First-principles data

compound & symmetry & theory & result \\
\hline
beta-CdP2O6 & - & r2SCAN & c-axis electron effective mass 0.50 m_e; me*[100] 0.55 m_e; b-axis electron effective mass 0.58 m_e \\
Co(HSeO3)2·2H2O & P21/c, #14 & r2SCAN+U+rVV10 & conduction-band effective mass at 5° from the c axis 1.6 m_e; effective mass of electrons at an angle of 5° to the normal of the (100) plane 2.8 m_e; b-axis electron effective mass 3.8 m_e \\
RbCaCuF6 & Imma & r2SCAN & b-axis electron effective mass 1.7 m_e; c-axis electron effective mass 46 m_e \\
C16H22STi & P-1, #2 & r2SCAN+rVV10 & electron effective mass along an axis tilted 29 degrees from [10−1] 8.6 m_e; electron effective mass along an axis tilted 19 degrees from [111] 38 m_e \\
C6H10N2O2 & P-1 & r2SCAN+rVV10 & electron effective mass along an axis tilted 8 degrees from [01−1] 1.9 m_e; electron effective mass along an axis tilted 13 degrees from [011] 5.8 m_e; effective mass of electrons at an angle of 12° to the normal of the (100) plane 17 m_e \\
CsAsP2Se7 & C2 & r2SCAN+rVV10 & electron effective mass along an axis tilted 10 degrees from [101] 0.27 m_e; b-axis electron effective mass 0.54 m_e; conduction-band effective mass at 21° from the c axis 1.5 m_e \\
K2MnAuBr6 & I4/m, #87 & r2SCAN+U+rVV10 & effective mass of electrons in the (001) plane 0.42 m_e; c-axis electron effective mass 40 m_e \\
Li2PbBeO4 & I-4, #82 & r2SCAN & effective mass of electrons in the (001) plane 0.50 m_e; c-axis electron effective mass 0.48 m_e \\
PrNdNb2O8 & I-4 & r2SCAN & effective mass of electrons in the (001) plane 1.9 m_e; c-axis electron effective mass 19 m_e \\
Cs3MnF5 & I4/mcm, #140 & r2SCAN+U & effective mass of electrons in the (001) plane 0.56 m_e; c-axis electron effective mass 0.50 m_e \\
Ca2PbSe3 & Immm & r2SCAN+rVV10 & b-axis electron effective mass 0.086 m_e; me*[100] 1.0 m_e; c-axis electron effective mass 1.1 m_e \\
K2Na4Co2O5 & P42/mnm, #136 & r2SCAN+U & effective mass of electrons in the (001) plane 0.70 m_e; c-axis electron effective mass 0.66 m_e \\
Ag3Hg2In3Te8 & P-4, #81 & r2SCAN+rVV10 & effective mass of electrons in the (001) plane 0.048 m_e; c-axis electron effective mass 0.044 m_e \\
Co3Ta4Se12 & P-1, #2 & r2SCAN+rVV10 & electron mass 4° off the a-axis 0.18 m_e; me* at 2° from the (010) plane normal 1.2 m_e; electron effective mass at 3° from the normal to the ab plane 4.3 m_e \\
C30H28B2N2O4 & P-1, #2 & r2SCAN+rVV10 & electron effective mass along an axis tilted 18 degrees from [1−1−1] 3.2 m_e; electron effective mass along an axis tilted 7 degrees from [111] 8.5 m_e; electron effective mass along an axis tilted 7 degrees from [01−1] 30 m_e \\
BaAgAsS4 & I-4, #82 & r2SCAN+rVV10 & effective mass of electrons in the (001) plane 2.7 m_e; c-axis electron effective mass 2.7 m_e \\
Ra3TiTa2O9 & P-1, #2 & r2SCAN+U & electron effective mass along an axis tilted 8 degrees from [111] 0.59 m_e; me* at 17° from b 0.61 m_e; electron effective mass along an axis tilted 22 degrees from [11−1] 1.1 m_e \\
C2H7O8PSr & P21/c, #14 & r2SCAN+rVV10 & me*[100] 3.9 m_e; b-axis electron effective mass 15 m_e \\
AgMn(PO4)2 & C2/m, #12 & r2SCAN+U & electron effective mass at 5° from the normal to the ab plane 1.2 m_e; b-axis electron effective mass 1.6 m_e; electron mass 5° off the a-axis 2.2 m_e \\
La2(HPO3)3·H2O & C2/c & r2SCAN & conduction-band effective mass at 2° from the c axis 36 m_e \\
Sn2ClF3 & P21/m, #11 & r2SCAN+rVV10 & b-axis electron effective mass 0.35 m_e; electron mass 9° off the a-axis 0.69 m_e; electron effective mass at 9° from the normal to the ab plane 2.5 m_e \\
AlS & P63/mmc, #194 & r2SCAN+rVV10 & effective mass of electrons in the (001) plane 0.52 m_e; c-axis electron effective mass 0.62 m_e \\
Ca3Ge2As4 & P21/c, #14 & r2SCAN & effective mass of electrons at an angle of 13° to the normal of the (100) plane 0.33 m_e; conduction-band effective mass at 13° from the c axis 0.71 m_e; b-axis electron effective mass 1.9 m_e \\
SnO & Cmce & r2SCAN+rVV10 & me*[100] 0.26 m_e; b-axis electron effective mass 0.29 m_e; c-axis electron effective mass 0.55 m_e \\
C10H13ClN4O5S2 & P-1, #2 & r2SCAN+rVV10 & electron mass 6° off the a-axis 3.4 m_e; me* at 7° from the (010) plane normal 11 m_e \\
C26H18N4 & P-1, #2 & r2SCAN+rVV10 & me* at 17° from b 2.5 m_e; electron mass 16° off the a-axis 3.6 m_e \\
C7H6O2S5 & P21, #4 & r2SCAN+rVV10 & b-axis electron effective mass 2.7 m_e; electron effective mass at 6° from the normal to the ab plane 45 m_e \\
Bi3VO7 & P-1, #2 & r2SCAN & electron effective mass along an axis tilted 27 degrees from [1−10] 3.8 m_e; electron effective mass along an axis tilted 4 degrees from [110] 4.3 m_e \\
Ag2MgGeSe4 & I-4 & r2SCAN+rVV10 & effective mass of electrons in the (001) plane 0.15 m_e; c-axis electron effective mass 0.14 m_e \\
NbP2NCl12 & C2/c, #15 & r2SCAN+rVV10 & conduction-band effective mass at 20° from the c axis 6.9 m_e; effective mass of electrons at an angle of 20° to the normal of the (100) plane 13 m_e; b-axis electron effective mass 26 m_e \\
CrF2 & P21/c & r2SCAN+U & conduction-band effective mass at 5° from the c axis 2.3 m_e; b-axis electron effective mass 2.4 m_e; effective mass of electrons at an angle of 5° to the normal of the (100) plane 9.5 m_e \\
K3Re2OBr10 & I422, #97 & r2SCAN+rVV10 & effective mass of electrons in the (001) plane 33 m_e; c-axis electron effective mass 5.1 m_e \\